According to r2SCAN, Na2ThNpN4 (P2/m, no. 10) has a valence-band separation Ev1 − Ev2 within the VBM spin channel of 0.22 eV.
According to r2SCAN, Na3U2TaN6 (C2/m, no. 12) has a valence-band separation Ev1 − Ev2 within the VBM spin channel of 1.10 eV.
At the r²SCAN+rVV10 level, Na2CaOsCl8 (P2/m, no. 10) shows a valence-band separation Ev1 − Ev2 within the VBM spin channel of 0.45 eV.
At the r²SCAN+U level, Na2CoHfF8 (Cmmm, no. 65) shows a valence-band separation Ev1 − Ev2 within the VBM spin channel of 0.67 eV and an absolute energy difference between the majority- and minority-spin VBMs of 0.68 eV.
At the r2SCAN level, La2CuIrO6 (C2/m, no. 12) shows a valence-band separation Ev1 − Ev2 within the VBM spin channel of 0.10 eV.
At the r2SCAN level, Ba5Ru2O9Cl2 (P63/mmc, no. 194) shows a valence-band separation Ev1 − Ev2 within the VBM spin channel of 0.00 eV.
At the r2SCAN level, Rb2KPuF6 (C2/m, no. 12) shows a valence-band separation Ev1 − Ev2 within the VBM spin channel of 0.17 eV.
According to r²SCAN+U, Mn3Sn(PO4)6 (P1, no. 1) has a valence-band separation Ev1 − Ev2 within the VBM spin channel of 0.01 eV.